{"compound": "AgGa4Zn7", "space_group": "P-3m1", "system": "point defect V(Zn) (q = 0) (site 1 of 4), 48-atom cell, from the pure elements", "method": "r2SCAN", "remark": "doubtful: the cell may not be fully relaxed", "formation energy E_f [eV]": 0.23}
{"compound": "IrNb3Pt2", "space_group": "P4/mmm", "method": "PBEsol", "ΔEf [eV atom⁻¹]": -0.64}